First-principles data

When orthorhombic calcium chloride [Pnnm, no. 58] is calculated with GGA-PBEsol, the long-wavelength refractive index (mean over directions) is 1.690. Experimentally, it has a refractive index of 1.52 (at 589 nm, 298 K). We ran GGA-PBEsol on calcium bromide chloride [P2/m, no. 10] and found that its long-wavelength refractive index (mean over directions) is 1.751.